Calculated properties

Task: estimate the DFT (PBEsol) result for Pb3Ti2O5F4 [I4/mmm, No. 139].
Answer: directionally averaged hole effective mass (harmonic mean) 1.564 m_e

Q: What does DD-RSH-CAM give for Tl2MgBr2Cl2 [I4/mmm, No. 139]?
A: The calculated smallest direct gap is 5.501 eV.

Q: What does r²SCAN+D3(BJ) give for Rb6H4ClF [C2/m, No. 12] (cell parameters taken from K6H4ClF)?
A: The effective mass of electrons is 0.61 m_e.

Task: estimate the DFT (PBEsol) result for AlFeNi2C [P4/mmm, No. 123].
Answer: elastic constant C13 104.0 GPa, elastic constant C33 416.6 GPa, elastic constant C44 75.91 GPa, highest spin moment of any atom 0.709 μB, Hill-averaged Poisson ratio 0.306 and polycrystalline longitudinal elastic wave velocity vl 7.103 km/s